Task: estimate the r²SCAN result for SrCaCu2 [Pmma].
Answer: shear modulus 17 GPa and E-modulus 44 GPa

Task: estimate the LDA result for Sn2AuNi [P-3m1].
Answer: shear modulus 43 GPa and E-modulus 117 GPa

Task: estimate the r²SCAN+rVV10 result for CdBaGeTe4 [Ama2].
Answer: shear modulus 13 GPa and E-modulus 33 GPa

Task: estimate the r²SCAN result for SrAs2O6 [P63/mcm].
Answer: shear modulus 63 GPa and E-modulus 161 GPa

Task: estimate the r²SCAN result for Al7IrW12O48 [P1].
Answer: shear modulus 39 GPa and E-modulus 93 GPa

Task: estimate the r²SCAN result for Y7TaSi8O28 [P1].
Answer: shear modulus 55 GPa and E-modulus 146 GPa

Task: estimate the r²SCAN result for MoTiC2 [P6_3/mmc].
Answer: shear modulus 220 GPa and E-modulus 535 GPa

Q: What does r²SCAN give for Sc2TeS2 [Fddd]?
A: The shear modulus is 33 GPa and the E-modulus is 83 GPa.

Task: estimate the r²SCAN result for NiTi3Si3 [C2/m].
Answer: shear modulus 83 GPa and E-modulus 214 GPa

Q: What does r²SCAN+rVV10 give for Ag16CuZn7Sn8Te8S24 [Cm]?
A: The shear modulus is 16 GPa and the E-modulus is 45 GPa.

Q: What does r²SCAN+rVV10 give for GeSiTe3 [P1]?
A: The shear modulus is 9 GPa and the E-modulus is 21 GPa.

Task: estimate the r²SCAN result for Ir3Mn [P6_3/mmc].
Answer: shear modulus 132 GPa and E-modulus 342 GPa